DFT results

Within r²SCAN-D4//PBE0-D3(BJ), the gas-phase reaction GaCl2(NMe2) → GaCl(NMe2) + Cl (remark: not checked against measurements) is found to have a bond dissociation enthalpy at 298 K of 417.8 kJ mol⁻¹.
the gas-phase reaction V(NtBu)(NEt2)3 → V(NtBu)(NEt2)2 + NEt2 was studied in r²SCAN-D4//PBE0-D3(BJ) (remark: not checked against measurements), where its bond dissociation enthalpy at 298 K equals 280.6 kJ mol⁻¹.
Within CCSD(T)//PBE0-D3(BJ), the gas-phase reaction Hf(OMe)3(SH) → Hf(OMe)3 + SH (remark: not checked against measurements) is found to have a bond dissociation enthalpy at 298 K of 397.2 kJ mol⁻¹.
Within ωB97M-V//PBE0-D3(BJ), the gas-phase reaction Y(dmae)3 → Y(dmae)2 + dmae (dmae: 2-dimethylaminoethoxo) (remark: not checked against measurements; the functionals disagree widely) is found to have a bond dissociation enthalpy at 298 K of 549.8 kJ mol⁻¹, a reaction Gibbs energy, ΔrG, at T = 298 K and p = 1 bar of 485 kJ mol⁻¹, a reaction Gibbs energy, ΔrG, at T = 500 K and p = 1 bar of 438 kJ mol⁻¹ and a reaction Gibbs energy, ΔrG, at T = 700 K and p = 1 bar of 392 kJ mol⁻¹.
the gas-phase reaction InCpCl2 → InCl2 + Cp was studied in ωB97M-V//PBE0-D3(BJ) (remark: not checked against measurements), where its bond dissociation enthalpy at 298 K equals 215.8 kJ mol⁻¹, its reaction Gibbs energy, ΔrG, at T = 298 K and p = 1 bar equals 160 kJ mol⁻¹, its reaction Gibbs energy, ΔrG, at T = 500 K and p = 1 bar equals 120 kJ mol⁻¹ and its reaction Gibbs energy, ΔrG, at T = 700 K and p = 1 bar equals 81 kJ mol⁻¹.
Within PBE0-D3(BJ), the gas-phase reaction NbF4(NMe2) → NbF4 + NMe2 (remark: not checked against measurements) is found to have a bond dissociation enthalpy at 298 K of 288.7 kJ mol⁻¹ and a reaction entropy at 298 K and 1 bar of 182 J/(mol K).
Within CCSD(T)//PBE0-D3(BJ), the gas-phase reaction Ag(hfac)(NMe3) → Ag(hfac) + NMe3 (hfac: hexafluoroacetylacetonato) (remark: not checked against measurements) is found to have a bond dissociation enthalpy at 298 K of 124.4 kJ mol⁻¹.
Within r²SCAN-D4//PBE0-D3(BJ), the gas-phase reaction MnCp(CO)2(py) → MnCp(CO)2 + pyridine (py: pyridine) (remark: this method missed its lab check; a ground state's spin is unsure) is found to have a bond dissociation enthalpy at 298 K of 145.3 kJ mol⁻¹.
Within ωB97M(2)//PBE0-D3(BJ), the gas-phase reaction CuCl(NCMe) → CuCl + MeCN (NCMe: acetonitrile) (remark: this method missed its lab check) is found to have a bond dissociation enthalpy at 298 K of 191.6 kJ mol⁻¹.
Within ωB97M(2)//PBE0-D3(BJ), the gas-phase reaction ZrCp2Et2 → ZrCp2Et + Et (remark: not checked against measurements) is found to have a bond dissociation enthalpy at 298 K of 227.7 kJ mol⁻¹.
Within r²SCAN-D4//PBE0-D3(BJ), the gas-phase reaction Cu(hfac)(py) → Cu(hfac) + pyridine (hfac: hexafluoroacetylacetonato, py: pyridine) (remark: this method missed its lab check) is found to have a bond dissociation enthalpy at 298 K of 172.1 kJ mol⁻¹.
the gas-phase reaction MgCpBr → MgCp + Br was studied in CCSD(T)//PBE0-D3(BJ) (remark: not checked against measurements), where its bond dissociation enthalpy at 298 K equals 412.9 kJ mol⁻¹.
the gas-phase reaction Sr(iPrCp)2 → Sr(iPrCp) + iPrCp was studied in ωB97M-V//PBE0-D3(BJ) (remark: not checked against measurements), where its bond dissociation enthalpy at 298 K equals 381.7 kJ mol⁻¹, its reaction Gibbs energy, ΔrG, at T = 298 K and p = 1 bar equals 320 kJ mol⁻¹, its reaction Gibbs energy, ΔrG, at T = 500 K and p = 1 bar equals 275 kJ mol⁻¹ and its reaction Gibbs energy, ΔrG, at T = 700 K and p = 1 bar equals 231 kJ mol⁻¹.
the gas-phase reaction TeCl → Te + Cl was studied in ωB97M-V//PBE0-D3(BJ) (remark: spin-orbit coupling is treated only roughly), where its bond dissociation enthalpy at 298 K equals 262.6 kJ mol⁻¹, its reaction Gibbs energy, ΔrG, at T = 298 K and p = 1 bar equals 234 kJ mol⁻¹, its reaction Gibbs energy, ΔrG, at T = 500 K and p = 1 bar equals 215 kJ mol⁻¹ and its reaction Gibbs energy, ΔrG, at T = 700 K and p = 1 bar equals 195 kJ mol⁻¹.
Within ωB97M(2)//PBE0-D3(BJ), the gas-phase reaction GeBr → Ge + Br is found to have a bond dissociation enthalpy at 298 K of 332.1 kJ mol⁻¹.
the gas-phase reaction Sn(OEt)2 → Sn(OEt) + OEt was studied in CCSD(T)//PBE0-D3(BJ) (remark: not checked against measurements), where its bond dissociation enthalpy at 298 K equals 349.3 kJ mol⁻¹.
Within r²SCAN-D4//PBE0-D3(BJ), the gas-phase reaction ScCp2(nPr) → ScCp2 + nPr (remark: not checked against measurements) is found to have a bond dissociation enthalpy at 298 K of 238.2 kJ mol⁻¹.
the gas-phase reaction Ge(vinyl)4 → Ge(vinyl)3 + vinyl was studied in PBE0-D3(BJ) (remark: not checked against measurements), where its bond dissociation enthalpy at 298 K equals 339.9 kJ mol⁻¹ and its reaction entropy at 298 K and 1 bar equals 181 J/(mol K).
the gas-phase reaction SnCl4(C2H4) → SnCl4 + C2H4 was studied in r²SCAN-D4//PBE0-D3(BJ) (remark: not checked against measurements; a ligand is only loosely held), where its bond dissociation enthalpy at 298 K equals 8.5 kJ mol⁻¹.
Within PBE0-D3(BJ), the gas-phase reaction AsCl2Br → AsCl2 + Br is found to have a bond dissociation enthalpy at 298 K of 252.3 kJ mol⁻¹ and a reaction entropy at 298 K and 1 bar of 128 J/(mol K).
Within ωB97M(2)//PBE0-D3(BJ), the gas-phase reaction GaMe2(StBu) → GaMe2 + StBu (remark: not checked against measurements) is found to have a bond dissociation enthalpy at 298 K of 356.2 kJ mol⁻¹.
the gas-phase reaction GaEt3(thf) → GaEt3 + THF (thf: tetrahydrofuran) was studied in ωB97M-V//PBE0-D3(BJ) (remark: this method missed its lab check), where its bond dissociation enthalpy at 298 K equals 62.4 kJ mol⁻¹, its reaction Gibbs energy, ΔrG, at T = 298 K and p = 1 bar equals 12 kJ mol⁻¹, its reaction Gibbs energy, ΔrG, at T = 500 K and p = 1 bar equals -23 kJ mol⁻¹ and its reaction Gibbs energy, ΔrG, at T = 700 K and p = 1 bar equals -57 kJ mol⁻¹.
the gas-phase reaction AlMe2(CH2Ph) → AlMe2 + CH2Ph was studied in PBE0-D3(BJ) (remark: not checked against measurements), where its bond dissociation enthalpy at 298 K equals 280.4 kJ mol⁻¹ and its reaction entropy at 298 K and 1 bar equals 170 J/(mol K).
the gas-phase reaction Ta(OH)4 → Ta(OH)3 + OH was studied in r²SCAN-D4//PBE0-D3(BJ) (remark: not checked against measurements), where its bond dissociation enthalpy at 298 K equals 449.8 kJ mol⁻¹.
Within ωB97M-V//PBE0-D3(BJ), the gas-phase reaction MoMe6 → MoMe5 + Me is found to have a bond dissociation enthalpy at 298 K of 98.3 kJ mol⁻¹, a reaction Gibbs energy, ΔrG, at T = 298 K and p = 1 bar of 40 kJ mol⁻¹, a reaction Gibbs energy, ΔrG, at T = 500 K and p = 1 bar of 1 kJ mol⁻¹ and a reaction Gibbs energy, ΔrG, at T = 700 K and p = 1 bar of -37 kJ mol⁻¹.
the gas-phase reaction AlEt3(PMe3) → AlEt3 + PMe3 was studied in ωB97M(2)//PBE0-D3(BJ) (remark: this method missed its lab check), where its bond dissociation enthalpy at 298 K equals 92.4 kJ mol⁻¹.
the gas-phase reaction HfMe → Hf + Me was studied in CCSD(T)//PBE0-D3(BJ) (remark: not checked against measurements; spin-orbit coupling is treated only roughly), where its bond dissociation enthalpy at 298 K equals 263.7 kJ mol⁻¹.
Within PBE0-D3(BJ), the gas-phase reaction AsCl3 → AsCl2 + Cl is found to have a bond dissociation enthalpy at 298 K of 308.0 kJ mol⁻¹ and a reaction entropy at 298 K and 1 bar of 139 J/(mol K).
the gas-phase reaction Se(OMe)2 → Se(OMe) + OMe was studied in r²SCAN-D4//PBE0-D3(BJ) (remark: not checked against measurements), where its bond dissociation enthalpy at 298 K equals 221.5 kJ mol⁻¹.
Within r²SCAN-D4//PBE0-D3(BJ), the gas-phase reaction SnCl2(OH)2 → SnCl2(OH) + OH (remark: not checked against measurements) is found to have a bond dissociation enthalpy at 298 K of 342.2 kJ mol⁻¹.
Within r²SCAN-D4//PBE0-D3(BJ), the gas-phase reaction AlF3(NHMe2) → AlF3 + HNMe2 (remark: this method missed its lab check) is found to have a bond dissociation enthalpy at 298 K of 190.8 kJ mol⁻¹.
the gas-phase reaction WF5(OSiMe3) → WF5 + OSiMe3 was studied in CCSD(T)//PBE0-D3(BJ) (remark: not checked against measurements), where its bond dissociation enthalpy at 298 K equals 466.2 kJ mol⁻¹.